- a-Al2SiO5, one N2 molecule, bottleneck of one cell, ring = 4 Al + 2 Si + 6 O, d(bottleneck center–nearest atom) = 1.57 Å in the unperturbed host, guest–host d_min = 2.40 Å for N···O: r²SCAN on r²SCAN+rVV10 geometries (remark: not checked against measurements; a learned potential made the glass; bonds of the glass change; a lower path may be missing) activation energy for permeation, from the gas phase to the top of the easiest path through the glass 3.42 eV, diffusion activation energy E_D (maximum along the most favourable pathway through the glass, measured from the most stable site) 3.02 eV
- low-density amorphous SiO2, one Kr atom, in the ring of 8 Si and 8 O forming one cell's limiting constriction, whose centre lies 2.72 Å from the nearest atom of the undistorted network, shortest contact 2.95 Å for Kr···O: PBE0-D3(BJ) on r²SCAN+rVV10 geometries (remark: not checked against measurements; the glass is a bond-switching model) activation energy for permeation, from the gas phase to the top of the easiest path through the glass 0.14 eV, diffusion activation energy E_D (maximum along the most favourable pathway through the glass, measured from the most stable site) 0.47 eV
- amorphous Si36F8O68 representing fluorosilicate glass (SiOF) with 7 at.% F, one NO molecule, in the ring of 8 Si and 8 O forming one cell's limiting constriction, whose centre lies 2.41 Å from the nearest atom of the undistorted network, shortest contact 2.66 Å for N···O: PBE0-D3(BJ) on r²SCAN+rVV10 geometries (remark: not checked against measurements; the glass is a bond-switching model; the search can miss sites where the gas takes an electron or reacts) activation energy for permeation, from the gas phase to the top of the easiest path through the glass 0.27 eV, diffusion activation energy E_D (maximum along the most favourable pathway through the glass, measured from the most stable site) 0.53 eV
- methyl-terminated OSG (SiCOH) with Me/Si ≈ 0.33 (Si30C10O55H30 cell), one H2 molecule: PBE0-D3(BJ) on r²SCAN+rVV10 geometries (remark: not checked against measurements; the glass is a bond-switching model; in some cells the gas only turns or shifts at the saddle, or the top is approximate, as no saddle converged) median of E_TS − E_gas for permeation over 5 cells (TS: highest point of the easiest path through the glass, gas: free-gas reference state) 0.15 eV, activation energy for diffusion, from the most stable site to the top of the easiest path through the glass (median of 5 cells) 0.29 eV
- organosilicate glass (SiCOH) with 25% of its bridges as Si-CH2-Si (Si32C16O48H32 model), one CO molecule: PBE0-D3(BJ) on r²SCAN+rVV10 geometries (remark: not checked against measurements; the glass is a bond-switching model; in some cells the top is approximate, as no saddle converged) median of E_TS − E_gas for permeation over 5 cells (TS: highest point of the easiest path through the glass, gas: free-gas reference state) 0.51 eV, activation energy for diffusion, from the most stable site to the top of the easiest path through the glass (median of 5 cells) 0.83 eV
- amorphous ZrO2, one Ar atom: PBE0-D3(BJ) on r²SCAN+rVV10 geometries (remark: not checked against measurements; a learned potential made the glass; in some cells a lower path may be missing, or what the saddle joins is unconfirmed, or the barrier is only a lower bound for its path) median of E_TS − E_gas for permeation over 5 cells (TS: highest point of the easiest path through the glass, gas: free-gas reference state) 5.31 eV, activation energy for diffusion, from the most stable site to the top of the easiest path through the glass (median of 5 cells) 4.00 eV
- phosphosilicate glass with one P to eight Si (modelled as Si32P4O74), one triplet O2 molecule, at one cell's bottleneck, in a ring of 9 Si, 1 P and 10 O atoms, centred 1.44 Å from the nearest atom of the undisturbed glass, closest contact O to O 2.55 Å: rev-vdW-DF2 on r²SCAN+rVV10 geometries (remark: not checked against measurements; the glass is a bond-switching model; the search can miss sites where the gas takes an electron or reacts) activation energy for permeation, from the gas phase to the top of the easiest path through the glass 0.81 eV, diffusion activation energy E_D (maximum along the most favourable pathway through the glass, measured from the most stable site) 1.13 eV
- amorphous SiOCN with 11% H (modelled as Si40O40N18C10H14), one Kr atom, at one cell's bottleneck, in a ring of 9 Si, 2 C, 4 N and 3 O atoms, centred 1.82 Å from the nearest atom of the undisturbed glass, closest contact Kr to H 2.44 Å: r²SCAN on r²SCAN+rVV10 geometries (remark: not checked against measurements; the glass is a bond-switching model) activation energy for permeation, from the gas phase to the top of the easiest path through the glass 2.03 eV, diffusion activation energy E_D (maximum along the most favourable pathway through the glass, measured from the most stable site) 2.12 eV
- amorphous silicon oxycarbide with 9% C and no H (modelled as Si42C10O64), one HF molecule, at one cell's bottleneck, in a ring of 10 Si, 1 C and 9 O atoms, centred 2.41 Å from the nearest atom of the undisturbed glass, closest contact H to O 1.63 Å: r²SCAN on r²SCAN+rVV10 geometries (remark: not checked against measurements; the glass is a bond-switching model; for the intact gas, which may also react with the glass; one of the path's saddles is unconfirmed, so the barrier may be too low) activation energy for permeation, from the gas phase to the top of the easiest path through the glass -0.07 eV, diffusion activation energy E_D (maximum along the most favourable pathway through the glass, measured from the most stable site) 0.35 eV
- Si40O70 model of amorphous SiOₓ with x = 1.75, one H2O molecule, in the ring of 11 Si and 9 O forming one cell's limiting constriction, whose centre lies 2.03 Å from the nearest atom of the undistorted network, shortest contact 1.68 Å for H···O: r²SCAN on r²SCAN+rVV10 geometries (remark: not checked against measurements; the glass is a bond-switching model) activation energy for permeation, from the gas phase to the top of the easiest path through the glass 0.48 eV, diffusion activation energy E_D (maximum along the most favourable pathway through the glass, measured from the most stable site) 0.80 eV
- hydrogenated amorphous carbon (a-C:H) with 36% H (modelled as C96H54), one Ne atom, at one cell's bottleneck, in a ring of 26 C atoms, centred 1.43 Å from the nearest atom of the undisturbed glass, closest contact Ne to H 1.92 Å: r²SCAN on r²SCAN+rVV10 geometries (remark: not checked against measurements; the glass is a bond-switching model) activation energy for permeation, from the gas phase to the top of the easiest path through the glass 1.07 eV, diffusion activation energy E_D (maximum along the most favourable pathway through the glass, measured from the most stable site) 1.12 eV
- amorphous organosilicate dielectric (SiCOH) averaging 0.67 methyl groups per silicon atom (simulated as Si27C18O45H54), one NH3 molecule, in the limiting constriction of one cell, whose centre lies 1.89 Å from the nearest atom of the undistorted network, shortest contact 1.87 Å for H···H: PBE0-D3(BJ) on r²SCAN+rVV10 geometries (remark: not checked against measurements; the glass is a bond-switching model; a lower path may be missing) activation energy for permeation, from the gas phase to the top of the easiest path through the glass 0.42 eV, diffusion activation energy E_D (maximum along the most favourable pathway through the glass, measured from the most stable site) 0.73 eV
- amorphous Si4O5N2, one NH3 molecule, at one cell's bottleneck, centred 2.31 Å from the nearest atom of the undisturbed glass, closest contact H to O 1.96 Å: rev-vdW-DF2 on r²SCAN+rVV10 geometries (remark: not checked against measurements; a learned potential made the glass; one of the path's saddles is unconfirmed, so the barrier may be too low) activation energy for permeation, from the gas phase to the top of the easiest path through the glass 0.41 eV, diffusion activation energy E_D (maximum along the most favourable pathway through the glass, measured from the most stable site) 1.51 eV
- BPSG (Si28B6P4O75 model, Si:B:P = 14:3:2), one Ar atom, at one cell's bottleneck, in a ring of 5 Si, 1 B, 1 P and 7 O atoms, centred 2.24 Å from the nearest atom of the undisturbed glass, closest contact Ar to B 2.65 Å: r²SCAN on r²SCAN+rVV10 geometries (remark: not checked against measurements; the glass is a bond-switching model) activation energy for permeation, from the gas phase to the top of the easiest path through the glass 1.10 eV, diffusion activation energy E_D (maximum along the most favourable pathway through the glass, measured from the most stable site) 1.14 eV
- a-TiO2, one He atom, in the ring of 5 Ti and 5 O forming one cell's limiting constriction, whose centre lies 1.63 Å from the nearest atom of the undistorted network, shortest contact 2.17 Å for He···O: r²SCAN+rVV10 (remark: not checked against measurements; a learned potential made the glass; bonds of the glass change) activation energy for permeation, from the gas phase to the top of the easiest path through the glass 0.94 eV, diffusion activation energy E_D (maximum along the most favourable pathway through the glass, measured from the most stable site) 0.92 eV, permeation-barrier zero-point correction ΔE_ZPE 0.06 eV
- non-crystalline SiCN hydrogenated to 21 at.% H (cell formula Si46N32C26H28), one CH4 molecule, bottleneck of a single cell, ring of 7 Si + 5 C + 2 N, center 1.33 Å from nearest unperturbed host atom, min. contact H–H 1.50 Å: PBE0-D3(BJ) on r²SCAN+rVV10 geometries (remark: not checked against measurements; the glass is a bond-switching model; bonds of the glass change; for the intact gas, which may also react with the glass) activation energy for permeation, from the gas phase to the top of the easiest path through the glass 4.60 eV, diffusion activation energy E_D (maximum along the most favourable pathway through the glass, measured from the most stable site) 5.04 eV
- non-crystalline SiCN hydrogenated to 39 at.% H (cell formula Si36N22C28H54), one CO2 molecule, diffusion bottleneck in a single cell, its center 2.18 Å from the closest atom of the guest-free glass, closest contact d(O–H) = 2.37 Å: r²SCAN+rVV10 (remark: not checked against measurements; the glass is a bond-switching model; for the intact gas, which may also react with the glass; the top is approximate, as no saddle converged) activation energy for permeation, from the gas phase to the top of the easiest path through the glass -0.09 eV, diffusion activation energy E_D (maximum along the most favourable pathway through the glass, measured from the most stable site) 0.33 eV, permeation-barrier zero-point correction ΔE_ZPE 0.02 eV
- a-SiC:H with 42 at.% H (modeled as Si40C44H60), one HCl molecule: PBE0-D3(BJ) on r²SCAN+rVV10 geometries (remark: not checked against measurements; the glass is a bond-switching model; for the intact gas, which may also react with the glass; in some cells a lower path may be missing, or the gas reacts beyond the saddle) median of E_TS − E_gas for permeation over 5 cells (TS: highest point of the easiest path through the glass, gas: free-gas reference state) 1.99 eV, activation energy for diffusion, from the most stable site to the top of the easiest path through the glass (median of 5 cells) 2.04 eV
- sp²-bonded amorphous BN, one Ne atom, passing through the bottleneck of one cell (ring of 6 B and 6 N), centred 1.88 Å from the nearest atom of the undeformed glass, tightest contact Ne to B at 2.17 Å: rev-vdW-DF2 on r²SCAN+rVV10 geometries (remark: not checked against measurements; the glass is a bond-switching model) activation energy for permeation, from the gas phase to the top of the easiest path through the glass 3.07 eV
- a-Si3N4, one H2 molecule, in the ring of 5 Si and 5 N forming one cell's limiting constriction, whose centre lies 1.87 Å from the nearest atom of the undistorted network, shortest contact 1.94 Å for H···N: r²SCAN on r²SCAN+rVV10 geometries (remark: not checked against measurements; a learned potential made the glass; for the intact gas, which may also react with the glass) activation energy for permeation, from the gas phase to the top of the easiest path through the glass 2.05 eV, diffusion activation energy E_D (maximum along the most favourable pathway through the glass, measured from the most stable site) 1.93 eV
- Si28B24N54C8H10 model of amorphous SiBCN with 8 at.% hydrogen, one CO2 molecule, bottleneck in one cell, ring of 7 Si + 4 B + 1 C + 10 N, center 2.17 Å from the closest atom of the pristine glass, closest contact d(O–H) = 2.05 Å: r²SCAN+rVV10 (remark: not checked against measurements; the glass is a bond-switching model; for the intact gas, which may also react with the glass) activation energy for permeation, from the gas phase to the top of the easiest path through the glass 0.80 eV, diffusion activation energy E_D (maximum along the most favourable pathway through the glass, measured from the most stable site) 1.40 eV, permeation-barrier zero-point correction ΔE_ZPE 0.04 eV
- OSG (SiCOH) with one methyl group per Si atom (modeled as Si22C22O33H66), one Xe atom, diffusion bottleneck in a single cell, its center 1.77 Å from the closest atom of the guest-free glass, closest contact d(Xe–H) = 2.82 Å: rev-vdW-DF2 on r²SCAN+rVV10 geometries (remark: not checked against measurements; the glass is a bond-switching model) activation energy for permeation, from the gas phase to the top of the easiest path through the glass 0.32 eV, diffusion activation energy E_D (maximum along the most favourable pathway through the glass, measured from the most stable site) 0.49 eV
- amorphous Si44N62H26 (a model of SiN:H at 20 at.% H concentration), one Ar atom, at the bottleneck found in one amorphous cell, encircled by 8 Si and 8 N atoms, centered 1.36 Å from the closest unperturbed network atom, Ar and H making the closest contact at 2.22 Å: PBE0-D3(BJ) on r²SCAN+rVV10 geometries (remark: not checked against measurements; the glass is a bond-switching model) activation energy for permeation, from the gas phase to the top of the easiest path through the glass 2.48 eV, diffusion activation energy E_D (maximum along the most favourable pathway through the glass, measured from the most stable site) 2.27 eV
- amorphous SiOₓ with x = 1.5 (modelled as Si44O66), one H2 molecule, at one cell's bottleneck, in a ring of 8 Si and 6 O atoms, centred 2.05 Å from the nearest atom of the undisturbed glass, closest contact H to O 2.05 Å: r²SCAN+rVV10 (remark: not checked against measurements; the glass is a bond-switching model) activation energy for permeation, from the gas phase to the top of the easiest path through the glass 0.49 eV, diffusion activation energy E_D (maximum along the most favourable pathway through the glass, measured from the most stable site) 0.63 eV, permeation-barrier zero-point correction ΔE_ZPE 0.14 eV